SevenNet-0 (machine-learned potential) predicts that a neutral V_{Co} center in D019 Co₃Pt (24-atom simulation cell, Pt-rich chemical potentials) has an energy of formation of 0.93 eV.
PET-OMat-S (machine-learned potential) predicts that a neutral Ti_{Zr} center in ZrTi₃N (space group Pm3̄m) (35-atom supercell, elemental reference states) has an energy of formation of -0.21 eV.
TM gives a neutral Teᵢ center in Sc₇As₂Te₂ (space group Imm2) (33-atom supercell, elemental reference states) (remark: doubtful: it includes the strain energy of another functional's geometry) an energy of formation of -0.29 eV.
BEEF-vdW predicts that a neutral Ga vacancy in LaRh3Ga2 (space group P6/mmm) (36-atom cell, from the pure elements) (remark: doubtful: it includes the strain energy of another functional's geometry) has an energy of formation of 2.19 eV.
TM predicts that a neutral Mg_{Pt} center (12-fold site) in MgPt₅Sn (space group P4/mmm) (28-atom supercell, elemental reference states) (remark: doubtful: it includes the strain energy of another functional's geometry) has an energy of formation of -0.98 eV.
DFT (PBEsol) predicts that a neutral Sn-on-Se antisite (8-fold site) in a sheet of W2SnS4Se2 (27-atom cell, from the pure elements) has an energy of formation of 1.91 eV.
hybrid DFT (HSE06) gives a neutral C_{Al} center (site 1 of 2) in Hf₄Nb₂Al₃C₃ (space group C2/c) (24-atom supercell, elemental reference states) (remark: doubtful: it includes the strain energy of another functional's geometry) an energy of formation of 3.65 eV.
hybrid DFT (HSE06) predicts that a neutral Si-on-Li antisite in Li2SrSiO4 (space group I-42m) (32-atom cell, from the pure elements) (remark: doubtful: it includes the strain energy of another functional's geometry) has an energy of formation of 5.49 eV.
r2SCAN+SOC predicts that a neutral Al_{Rh} center in Hf₃Rh₂PdAl₃ (space group P31m) (27-atom supercell, elemental reference states) (remark: doubtful: it includes the strain energy of another functional's geometry) has an energy of formation of 1.51 eV.
MACE-MPA-0 (machine-learned potential) gives a neutral Vac_{V} center in VMo₇ (space group R3̄m) (32-atom simulation cell, V-rich chemical potentials) an energy of formation of 3.53 eV.
SevenNet-0 (machine-learned potential) predicts that a neutral V_{Se} center (site 2 of 2) in Pd₃Se₄ (space group R3̄m) (28-atom simulation cell, Pd-rich chemical potentials) (remark: doubtful: it includes the strain energy of another functional's geometry) has an energy of formation of 0.20 eV.
DFT (LDA) predicts that a neutral Mo vacancy in MoTiTe4 (space group P-6m2) (24-atom cell, from the pure elements) (remark: doubtful: it includes the strain energy of another functional's geometry) has an energy of formation of 2.99 eV.